DFT results

Within HSE06, NaBi2OS2Cl in P4/nmm is found to have a calculated band gap of 1.35 eV.
Within HSE06, SiSe2 in P21/c is found to have a calculated band gap of 3.09 eV. Measurements on SiSe2 (phase not stated) find a band gap of 2.4 eV.
Within r2SCAN+rVV10, HfSb6SiTe12 in P3m1 is found to have a calculated band gap of 0.80 eV.
Within HSE06, Sn2ClF5 in P1 is found to have a calculated band gap of 4.55 eV.
ScAsS in Pnma was studied in HSE06, where its calculated band gap equals 0.47 eV.
Within r2SCAN+rVV10, Ag4AlTe2I3 in I-4m2 is found to have a calculated band gap of 1.17 eV.
Within r2SCAN, Li2Sc6Sb3Te6 in C2/m is found to have a calculated band gap of 0.00 eV.
GeNb2Te4 in P-1 was studied in HSE06, where its calculated band gap equals 0.24 eV.
Cr5S9 in R-3m was studied in HSE06, where its calculated band gap equals 0.00 eV.
Within HSE06, Pr3SiBr5 in C2/m (remark: 4f levels left out) is found to have a calculated band gap of 1.59 eV.
GaAlGe2TeSe in R3m was studied in r2SCAN+rVV10, where its calculated band gap equals 0.92 eV.
Within HSE06, Cs2Sc2Te3S in P3m1 is found to have a calculated band gap of 1.25 eV.
InSb3O6(PO4)2 in C2/m was studied in DD-RSH-CAM with spin-orbit coupling, where its calculated band gap equals 7.78 eV.
Pd4InAl in Pmn21 was studied in r2SCAN+rVV10, where its calculated band gap equals 0.00 eV.
Na2ThOs4Si2P2 in Immm was studied in HSE06, where its calculated band gap equals 0.00 eV.
Within HSE06, Sb3AsI12Br8Cl24 in P1 is found to have a calculated band gap of 1.82 eV.